DFT results

Crystal, Space group, Case, Functional, Result
LiNbO2, P63/mmc, -2% uniaxial strain along [11-20], r²SCAN+D3(BJ)-ATM, lowest zone-centre optic mode frequency (negative when imaginary) 73.59 cm^-1; average high-frequency dielectric constant 8.198; isotropically averaged refractive index n(λ → ∞) 2.863
PtGe2, "Fm-3m, cubic", on the lattice of PtSn2, HSE12s+SOC, lowest zone-centre optic mode frequency (negative when imaginary) 86.17 cm^-1
IrRhPt10, "I4/mmm, tetragonal", +1.5% biaxial strain in the (001) plane, PET-OMAD-S (machine-learned potential), lowest zone-centre optic mode frequency (negative when imaginary) 55.95 cm^-1
RbK2NaBr4, "P2/m, monoclinic", on the lattice of RbK2NaI4, DFT-r2SCAN, lowest zone-centre optic mode frequency (negative when imaginary) -55.01 cm^-1; average high-frequency dielectric constant 2.269; isotropically averaged refractive index n(λ → ∞) 1.506
Zn3Te2Se, "Immm, orthorhombic", -, SevenNet-l3i5 (machine-learned potential), lowest zone-centre optic mode frequency (negative when imaginary) -81.19 cm^-1
ZnInF6, "R-3, rhombohedral", +5.4% shear strain between [0001] and [1-100], DFT-r2SCAN, lowest zone-centre optic mode frequency (negative when imaginary) 108.6 cm^-1
ZnSbAs2, "Cm, monoclinic", -, DFT-PBEsol, lowest zone-centre optic mode frequency (negative when imaginary) 52.27 cm^-1; electron-phonon interaction constant lambda 0.843; mean free path le of conduction electrons at room temperature 5.156 nm
HfAu4, "I4/m, tetragonal", -, DFT (LDA), lowest zone-centre optic mode frequency (negative when imaginary) 93.67 cm^-1
MnFe2Ni, "I4/mmm, tetragonal", +2% biaxial strain in the (001) plane, MEAM (force field), lowest zone-centre optic mode frequency (negative when imaginary) 168.7 cm^-1
Lu2CrO6, "I-42m, tetragonal", +1.5% shear strain between [110] and [001], DFT-PBEsol, lowest zone-centre optic mode frequency (negative when imaginary) 73.44 cm^-1; average high-frequency dielectric constant 4.688; isotropically averaged refractive index n(λ → ∞) 2.165
SnSTe, "F-43m, cubic", -, DFT-r2SCAN, lowest zone-centre optic mode frequency (negative when imaginary) 41.64 cm^-1
Rh3Ga2Al, "P4/mmm, tetragonal", on the lattice of Co3Ga2Al, DFT-PBEsol, lowest zone-centre optic mode frequency (negative when imaginary) 136.7 cm^-1
Hf2TiCoV4Ge4, "Amm2, orthorhombic", at 15 GPa, DFT-r2SCAN, lowest zone-centre optic mode frequency (negative when imaginary) -41.18 cm^-1
B3AlP3As, "Amm2, orthorhombic", -, DFT-r2SCAN, lowest zone-centre optic mode frequency (negative when imaginary) 85.50 cm^-1
CsRb3K2As2, "P3m1, trigonal", at 3 GPa, PET-OMAD-S (machine-learned potential), lowest zone-centre optic mode frequency (negative when imaginary) 42.94 cm^-1
InGaScP3, P63mc, -, PET-MAD-S 1.6 (machine-learned potential), lowest zone-centre optic mode frequency (negative when imaginary) 15.90 cm^-1